DFT results

Crystal; System; Theory; Remark; Result
reaction Cu(hfac)(vtms)(g) + 11/2 H2O2(g) → Cu(s) + vtms(g) + 5 CO2(g) + 3 H2O(g) + 6 HF(g); hfac: hexafluoroacetylacetonate, vtms: vinyltrimethylsilane, SiC5H12; r²SCAN+rVV10//rev-vdW-DF2; this method missed its lab check, putting depositions too far uphill; "electronic reaction energy -18.90 eV; reaction free energy with each gas at 1 bar (200 °C) -25.09 eV; reaction free energy with each gas at 1 bar (300 °C) -26.29 eV; reaction free energy with each gas at 1 bar (400 °C) -27.48 eV"
antiferrodistortive TiSrO3; Co-on-Ti substitution, charge -1, spin 2, about C1 symmetry, nucleus: O with 1 Ti at 1.87 Å, 1 Co at 2.01 Å and 4 Sr at 2.68 to 2.80 Å, 2.01 Å from the atom with the most spin, mean of 4 alike; r²SCAN on HSE06 geometries; "the ground state is unsure; some of the distortion may be the host's own; in a test radical the isotropic part was over 25% off the all-electron value"; "isotropic ¹⁷O hyperfine coupling a -16.6 MHz; axial ¹⁷O hyperfine coupling b (A∥ = a + 2b) -3.22 MHz"
initially bare TiN(100), with N replaced by 2 O at 11.2 per nm²; recoil ejection of Ti from the surface, individual trajectory of titanium recoiling perpendicularly outward from 0.44 Å below the slab's highest atom, initial kinetic energy 11.6 eV, 5 Ti–O bonds to the surface, 0 K, 0.71 nm² cell; r²SCAN molecular dynamics; -; "magnetic moment within the Ti's atomic spheres (at 90.08 fs) 2.29 μB; magnetic moment within the Ti's atomic spheres (at 118.15 fs) 2.40 μB; magnetic moment within the Ti's atomic spheres (at 157.45 fs) 2.47 μB"
fcc Rh Σ9 (221)[1-10] symmetrical tilt grain boundary with Zr impurity; optimal segregation site, A = 0.87 nm² per solute atom; r2SCAN; -; "shortest Zr-Rh distance from the solute 2.51 Å; Bader charge of the Zr solute 1.75 e; Voronoi volume of the Zr solute 16.1 Å³"
a-Ga-Zn-O (cation ratio Ga:Zn = 1:5); "Zn atom (bonded to 4 O; 3.26 Å from the defect) at interstitial H (charge -1; as H on metal; nearest metals Zn at 1.7 Å, Zn at 1.7 Å, Ga at 2.9 Å, Zn at 3.2 Å and Zn at 3.2 Å)"; r2SCAN; "such values missed their lab check; a learned potential made the glass; usually not the lowest form at this charge"; "quadrupole coupling C_Q of ⁶⁷Zn 18.4 MHz; field-gradient asymmetry η 0.43"
Si; Ge–F complex (Ge_Si–F_i), spin state with total moment 1 μB for defect charge 0 and 0 μB for defect charge -1, metastable form of the defect at charge 0; HSE06; "one charge is never the lowest (negative U); the pair isn't bound at some charges; such energies were too low in their lab check"; "vertical emission energy if radiative (electron capture at charge 0) 0.88 eV; vertical photoionization energy (hole release from charge 0) 0.26 eV"
the reaction HCHO* → HCO* + H* on Mo(110) precovered with 2.9 (CH3)3CN per nm²; 1.75 nm² cell; rev-vdW-DF2; this method missed its lab check on clean surfaces' barriers; "activation barrier from the adsorbed reactant 0.35 eV; reverse activation barrier from the separately adsorbed products 0.75 eV"
O-decorated regular Ge-Ge bond near the Ge(001)/nitrided GeO2 interface; 1.1 Å from interface 2 on the Ge side; r2SCAN; "one site in one model; the defect moves or rebonds away from this site; not checked against measurements"; "binding energy (positive if bound) relative to a free O atom (charge 0 before and after) 5.10 eV; binding energy (positive if bound) relative to a free O atom (Fermi level at the VBM of Ge) 5.10 eV; binding energy (positive if bound) relative to a free O atom (Fermi level at mid-gap of Ge) 5.10 eV; binding energy (positive if bound) relative to a free O atom (Fermi level at the CBM of Ge) 5.10 eV"
bare CoSi2(111), ending in a Si-Co-Si trilayer; ordered monolayer of the amine C4H11N (R-NH2 → RNH2*, R = butyl), surface density 3.28 molecules per nm², 2 in each cell; rev-vdW-DF2; "not checked against measurements; not every molecule is bonded to the surface"; "reaction energy per molecule (from the uncoated surface and the gas, negative if favourable) -1.15 eV; reaction energy per area (from the uncoated surface and the gas, negative if favourable) -3.8 eV/nm²"
surface decomposition of SiI3CH3* to SiI2CH3* + I* on the Si termination of Mo5Si3(110); -; RPBE//rev-vdW-DF2; not checked against measurements; reaction energy (each species adsorbed separately) -1.24 eV
OH-terminated α-cristobalite SiO2(101), 4.9 single SiOH/nm²; "reaction O-Ni(iPr-amd)* + N2H4 → O-Ni(NHNH2)* + HiPr-amd (co-reactant's ligand exchange; following O-H* + Ni(iPr-amd)2 → O-Ni(iPr-amd)* + HiPr-amd; the grafted Ni is bonded to one O and one OH of the surface; iPr-amd = N,N'-diisopropylacetamidinato), surface cell area 1.63 nm²"; r²SCAN+rVV10; "this method missed its lab check on barriers; a higher saddle may lie on the way; a spin crossing wasn't calculated; the path ends above the lowest product, and the step's own rise may be far lower; the reference surface isn't in its lowest form; the reference surface relaxed to a lower form; the surface rearranged as it relaxed"; overall barrier (largest rise from any state to a later one, desorption included) 2.69 eV
initially bare anatase TiO2(001) surface at an adsorbed HBr coverage of 7.0 nm⁻²; reaction HBr(g) → HBr(surface, split or whole), surface unit cell of 1.28 nm²; HSE06//r²SCAN+rVV10; "not checked against measurements; a rebuilt layer, which a real surface needn't reach; the starting surface has a lower form"; "mean reaction energy (from zero up to this coverage) -1.02 eV; mean reaction energy (from 5.5 per nm² up to this coverage) -0.22 eV"
the reaction Si3H8* → SiH3SiH2* + SiH3* on Si-terminated NiSi2(111) precovered with 7.8 CO per nm²; 1.15 nm² cell; harmonic transition-state theory on optB88-vdW//rev-vdW-DF2; "the same calculation in rev-vdW-DF2 missed its lab check on clean surfaces' barriers; the surface itself rearranges; the layer rearranges into a lower form than its reference; an adsorbed state may be short-lived; the layer has a lower arrangement that the search missed; counts from the reactant's rearranged layer; the top may be too high, as its layer is in a higher form than the reactant's; the layer is metastable; only an estimate, as no saddle converged"; "log10 of the forward rate constant in s⁻¹ (200 °C) -5.3; log10 of the forward rate constant in s⁻¹ (300 °C) -2.4; log10 of the forward rate constant in s⁻¹ (400 °C) -0.3"
a Ge dangling bond (backed by two Si and one Ge) near the interface of SiO2 on relaxed Si0.5Ge0.5(001); 0.5 Å into the Si0.5Ge0.5 from interface 2, total charge 0, reaction: Ge• + H2O → Ge-OH + H; HISS; "one path at one site in one model; the released atom ends up bonded, not free; not checked against measurements"; "energy of the initial state relative to the neutral dangling bond alone and H2O in the gas -0.03 eV; energy of the transition state relative to the neutral dangling bond alone and H2O in the gas 1.39 eV; energy of the final state relative to the neutral dangling bond alone and H2O in the gas 0.30 eV"
hydroxylated Al2O3(0001) of the α phase, with 15.3 bridging OH groups per nm²; reaction O-H* + BMe3 → O-BMe2* + CH4 (first ligand exchange), 1.37 nm² surface cell; transition-state theory on HSE06-D3(BJ)//r²SCAN+rVV10; r2SCAN+rVV10 missed its lab check on barriers; "log10 of the rate constant of crossing the barrier in s⁻¹ (from the adsorbed state, 300 °C) -1.0; log10 of the rate constant of crossing the barrier in s⁻¹ (from the adsorbed state, 400 °C) 0.7"
silicon-rich a-SiN:H ([H] = 13 at.%, cell composition Si52N56H16); one He atom, at one cell's bottleneck, in a ring of 6 Si and 6 N atoms, centred 1.89 Å from the nearest atom of the undisturbed glass, closest contact He to N 2.14 Å, at the transition state; r²SCAN+rVV10; the glass is a bond-switching model; "Bader charge of He -0.06 e; largest displacement of an atom of the glass 0.26 Å; strain energy of the glass 0.20 eV"